{"compound": "S2 Se1 Sn4 Te1", "space_group": "C2/m", "method": "HSE", "remark": "doubtful: it includes the strain energy of another functional's geometry", "formation energy per atom [eV/atom]": -0.3}
{"compound": "Cd1 O6 Se1 Zr1", "space_group": "P312", "method": "HSE", "computed bandgap [eV]": 3.1}
{"compound": "Br1 I1 P2 Sr4", "space_group": "R3̄m", "method": "GGA-PBEsol", "static dielectric constant": 12}
{"compound": "InAl2P2As", "space_group": "P3m1", "system": "+1.5% biaxial strain in the (10-10) plane", "method": "r²SCAN", "total energy per atom referenced to zero strain [meV atom⁻¹]": 4.906, "mean in-plane stress σ_∥ (positive = tensile) [GPa]": 2.269}